r2SCAN predicts that Rh2AgB in R-3m has a field gradient Vzz (Rh) of -0.37 ×10²¹ V/m², a field gradient's asymmetry (Rh) of 0.00, a field gradient Vzz (Ag) of -1.25 ×10²¹ V/m², a field gradient's asymmetry (Ag) of 0.00, a field gradient Vzz (B) of -0.38 ×10²¹ V/m² and a field gradient's asymmetry (B) of 0.00.
r2SCAN gives Cm2O2S in P-3m1 a field gradient Vzz (O) of -1.22 ×10²¹ V/m², a field gradient's asymmetry (O) of 0.02, a quadrupole coupling size (O) of 0.755 MHz, a highest NQR line (O) of 0.227 MHz, a field gradient Vzz (S) of 1.37 ×10²¹ V/m² and a field gradient's asymmetry (S) of 0.00.
r2SCAN gives K2Ru3O8 in C2/m a field gradient Vzz (K) of -3.01 ×10²¹ V/m², a field gradient's asymmetry (K) of 0.23, a quadrupole coupling size (K) of 4.39 MHz and a highest NQR line (K) of 2.22 MHz.
r2SCAN+U predicts that Mn₄O₉Ta₂ in P-3c1 has a field gradient Vzz (Ta) of 14.0 ×10²¹ V/m², a field gradient's asymmetry (Ta) of 0.00, a quadrupole coupling size (Ta) of 1076 MHz and a highest NQR line (Ta) of 231 MHz.
r2SCAN+rVV10 gives C12H10BiBr3N2 in P-1 a field gradient Vzz (Bi) of 24.1 ×10²¹ V/m², a field gradient's asymmetry (Bi) of 0.07, a quadrupole coupling size (Bi) of 246 MHz and a highest NQR line (Bi) of 41.0 MHz.
r2SCAN gives Cs₂F₆Sn in P-3m1 a field gradient Vzz (Cs) of 0.35 ×10²¹ V/m², a field gradient's asymmetry (Cs) of 0.00, a quadrupole coupling size (Cs) of 0.029 MHz, a highest NQR line (Cs) of 0.006 MHz, a field gradient Vzz (Sn) of 2.94 ×10²¹ V/m² and a field gradient's asymmetry (Sn) of 0.00.
r2SCAN+rVV10 predicts that Br₈InPb₂Sc in P2/m has a field gradient Vzz (Pb) of -9.14 ×10²¹ V/m², a field gradient's asymmetry (Pb) of 0.45, a field gradient Vzz (Sc) of 1.10 ×10²¹ V/m², a field gradient's asymmetry (Sc) of 0.26, a quadrupole coupling size (Sc) of 5.86 MHz and a highest NQR line (Sc) of 1.25 MHz.
r2SCAN+rVV10 gives Ba6Au2TlI3 in C2/m a field gradient Vzz (Tl) of -48.6 ×10²¹ V/m² and a field gradient's asymmetry (Tl) of 0.28.